Calculated properties

3C-SiC, point defect In_i, in the most stable geometry along its diffusion pathway | GGA-PBEsol (remark: not checked against measurements) | trace of the relaxation volume tensor for q = +3, E_F at the VBM 18.7 Å^3 | relaxation volume in charge state +3 with the Fermi level at the conduction band minimum 16.8 Å^3
monoclinic HfO2 (space group P2_1/c, no. 14), (Va_O–W_Hf) defect complex, global-minimum configuration found for each charge state | r²SCAN (remark: not checked against measurements) | trace of the relaxation volume tensor for q = +1, E_F at the VBM -5.4 Å^3 | relaxation volume in charge state +1 with the Fermi level at the conduction band minimum -4.5 Å^3
Si, (Va_Si–Sn_Si) defect complex, global-minimum configuration found for each charge state | HSE (remark: the spin is unsure) | defect relaxation volume for q = 0 -10.9 Å^3 | rate of change of formation energy with (001) in-plane biaxial tensile strain at charge 0 84 meV/% | rate of change of the formation energy with uniaxial-stress tensile strain along [110], q = 0, lowest value over orientations -24 meV/% | strain sensitivity of the defect formation energy under [110] uniaxial tensile stress, signed maximum over orientations (q = 0) 103 meV/%